First-principles data

bare AlN(10-10), ordered monolayer of the carboxylic acid C13H10O2 (R-COOH → RCOO* + H*, R = biphenyl-4-yl, H* on a surface anion), 3.24 molecules per nm², 1 per cell / BEEF-vdW on rev-vdW-DF2 geometries (remark: not checked against measurements) / SAM formation energy per molecule vs the unfunctionalized surface and gas-phase precursor (negative if exothermic): -4.90 eV
bare wurtzite ZnO(10-10), ordered monolayer of the carboxylic acid C7H6O2 (R-COOH → RCOO* + H*, R = phenyl, H* on a surface anion), 2.98 molecules per nm², 1 per cell / optB88-vdW on rev-vdW-DF2 geometries (remark: not checked against measurements) / SAM formation energy per molecule vs the unfunctionalized surface and gas-phase precursor (negative if exothermic): -2.90 eV